Computed values

HSE run on Mo1 P3 Ta1 W1 (space group R3), neutral tungsten interstitial, supercell of 24 atoms finished: near-Fermi-level density of states (DOS, window half-width ≈ 0.4 eV) = 0.338 states/eV per atom
HSE run on Pt10In5Ga (space group P2/m) finished: near-Fermi-level density of states (DOS, window half-width ≈ 0.4 eV) = 0.252 states/eV per atom, excess enthalpy over a mechanical mixture of Pbam Pt5Ga3 and Pbam Pt5In3 = -1.775 meV per atom
MACE-MPA-0 (machine-learned potential) run on ordered Mg1.5Cd0.5Cu3Si (space group P3m1) finished: atomic volume = 14.6 Å3/atom
PBEsol+DMFT run on Fe5 Ga1 V4 (space group P4/mmm) finished: maximum PM-phase persistent d-shell moment = 0.757 μB, maximum instantaneous local moment of a d shell = 1.871 μB, m*/m_band = 1.792
N12 run on CaHgI2 (space group R-3m), (11-20) surface, 15.4 Å film (remark: doubtful: it includes the strain energy of another functional's geometry) finished: specific surface energy = 0.12 J/m^2
vdW-DF2 run on Au1 Cu2 Sn3 (space group P63/mmc), neutral gold vacancy, supercell of 36 atoms finished: near-Fermi-level density of states (DOS, window half-width ≈ 0.4 eV) = 0.346 states/eV per atom
GGA-PBEsol run on Al6 Co2 Ni3 Rh1 (space group Amm2), palladium atom occupying a cobalt lattice site (site 2 of 2), 1 of 4 replaced finished: near-Fermi-level density of states (DOS, window half-width ≈ 0.4 eV) = 0.503 states/eV per atom, spin polarization near EF = 1.32 %, largest local magnetic moment (spin contribution) = 0.323 μB
MS-PBEl run on Mo2 S6 Ti1 (space group Cm), two-dimensional structure, number of layers: 1 finished: IP = 6.17 eV
HSE run on Ta11W (space group Cmmm), (010) surface, 6.9 Å film finished: WF = 4.92 eV
LDA run on Mg3Ni2In2 (space group R-3m), (10-11) surface, 11.5 Å film finished: computed energy gap = 0.00 eV
HSE run on Bi1 S3 Sb3 Te3, tin atom occupying a bismuth lattice site in a sheet, 1 of 4 replaced finished: IP = 5.20 eV
HSE run on As1 H2 Mn1 O5 (space group C2/c) (remark: not the ground state) finished: computed largest spacing between adjacent energy levels near the Fermi level = 3.223 eV, computed gap between the highest occupied and lowest unoccupied levels = 3.223 eV, largest local magnetic moment (spin contribution) = 3.476 μB